| crystal | symmetry | system | theory | remark | result |
|---|---|---|---|---|---|
| amorphous ternary oxide containing gallium and zinc in a mole ratio of 1 to 5 | - | Zn atom (bonded to 5 O at 1.98 to 2.31 Å), defect-free, quenched sample 5 | LAK on r²SCAN geometries | such values missed their lab check; a learned potential made the glass | ⁶⁷Zn C_Q -12.9 MHz |
| WC | P6̄m2 | freestanding 1.86-nm-diameter nanowire oriented along the [21̄1̄0] direction, 76 atoms per repeat, as W38C38 | r2SCAN | - | broken-bond fraction of the ideal bulk-truncated structure (bulk bonds ≤ 2.64 Å) 12 %; fraction of atoms with CN < CN_bulk in the ideal bulk-truncated structure 33 % |
| slab model of the antipolar orthorhombic Pbca HfO₂ (001) surface (free-standing, 6 cation layers) | - | indexed on a 10.0 × 5.2 × 5.0 Å cell, bare, doped with 2 N for O and 1 O vacancy per 52 Å² cell, dopants in the second cation layer | PBEsol on r²SCAN+rVV10 geometries | the same calculation in r2SCAN+rVV10 missed its lab check; includes a move of the O vacancy to the surface; includes a rearrangement of a face with the dopants in the middle | seg. energy w.r.t. film centre (negative = favourable) -0.563 eV per N |
| the aqueous cleavage of the Si-N bond of Si(NHSiH3)(NH2)2-NHSiH3 (a cluster model of silicon nitride) by H3PO4 with H3O⁺ | - | 3 further explicit waters, etchant at 1 mol/L, its parts already together, associative path | ωB97M-V/SMD//B3LYP-D4 | this method missed its lab check | ΔG(INT3, adduct) vs. separated reactants at 25 °C -60.0 kJ mol⁻¹; TS4 Gibbs energy ΔG referenced to the separate reactants at 25 °C (Si–N bond rupture) -43.8 kJ mol⁻¹; Gibbs energy ΔG of the post-reactive complex relative to the reactants at infinite separation (25 °C) -118.1 kJ mol⁻¹ |
| wurtzite GaN | P63mc | B on Ga's site next to interstitial Be, charge +2 | r2SCAN | such values missed their lab check | initial-state N 1s core-level binding-energy shift relative to the perfect crystal, averaged over 2 atoms 1.4 Å from the defect center 1.62 eV; initial-state ΔBE(N 1s) vs. defect-free crystal (single atom at r = 2.0 Å from defect center) 0.30 eV; initial-state ΔBE(N 1s) vs. defect-free crystal (single atom at r = 2.2 Å from defect center) 1.13 eV; initial-state ΔBE(N 1s) vs. defect-free crystal (single atom at r = 2.6 Å from defect center) 1.38 eV; initial-state ΔBE(N 1s) vs. defect-free crystal (single atom at r = 3.9 Å from defect center) 0.65 eV |
| ferroelectric NbLiO₃ | R3c | Li-site Rh, in the growth that favours it most, with chemical potentials relative to the elements of 0 eV for Rh and -3.02 eV for Li | r²SCAN with HSE06 band edges | an unsure finite-size correction; not checked against measurements | defect formation energy of the +5 charge state for E_F at the valence band edge -9.63 eV |
| amorphous ternary oxide containing indium and gallium in a mole ratio of 1 to 2 | - | Ga atom (bonded to 4 O at 1.84 to 1.88 Å), defect-free, quenched sample 6 | LAK on r²SCAN geometries | such values missed their lab check; a learned potential made the glass | ⁷¹Ga quadrupolar coupling constant C_Q -18.1 MHz |
| Cu2O | Pn-3m | interstitial H, charge 0, D2d symmetry, local vibrational mode: the highest of 2 found about its light atoms | r2SCAN | - | ν_harm 1120 cm^-1; harmonic LVM frequency ω after D-for-H substitution at the defect 812 cm^-1 |
| ferroelectric Pca2_1 HfO₂(001) film sandwiched between Ti-terminated TiN(111) electrodes under short-circuit conditions | - | 8 cation planes thick, rock-salt TiN strained to fit the film, abrupt single-domain model, polarization counted from cubic fluorite, with 1/2 O removed and 1/2 F added for each outermost cation at its top interface, polarized away from the top interface, at the interface that the polarization points away from | r²SCAN+rVV10 | not checked against measurements | interfacial separation (outermost film cations to first electrode plane) 2.86 Å; buckling Δz of the first electrode plane 0.12 Å; areal Bader charge density of the nearer half of the electrode 4.39 e/nm²; avg. Bader charge, outermost film F -0.83 e; avg. Bader charge, outermost film O -1.40 e; maximum height of the film's F atoms above its outermost cation plane 1.24 Å |
| Ta diffusion along the Σ9 (221)[1-10] symmetric tilt grain boundary in fcc Rh | - | - | PBEsol | the same calculation in r2SCAN missed its lab check | substitutional Ta energy relative to the most stable Ta site there 0.00 eV; relative energy of the substitutional Ta–vacancy pair on Rh sites, referenced to the most stable Ta state there 1.32 eV; E(Ta interstitial or interstitialcy) − E(most stable Ta state there) 2.16 eV |
| the second transition state in the aqueous cleavage of the Si-N bond of SiF3-N(SiH3)2 (a cluster model of silicon nitride) by acid hydrolysis with H3O⁺ | - | 1 further explicit water, etchant at 1 mol/L, associative path; at this point: H transfer | ωB97M-V/SMD//B3LYP-D4 | - | WBI of the Si–N bond to the leaving group 0.68; IAO net charge q(Si) of the central atom 2.01 e; intrinsic atomic orbital (IAO) charge of the departing nitrogen -1.25 e |
| F-terminated Ge(100)-(2×1) (one F per dimer atom) | - | etch step (*Ge)2(*GeF)GeF + F2(g) → (*Ge)(*GeF)GeF2 + *GeF (F2 breaking the Ge-Ge back bond), 1.28 nm² cell | r²SCAN+rVV10 | not checked against measurements | adsorption energy ΔE_ads of the unreacted species (more negative = more strongly bound) -0.27 eV; reaction energy from separated reactants to product -5.81 eV |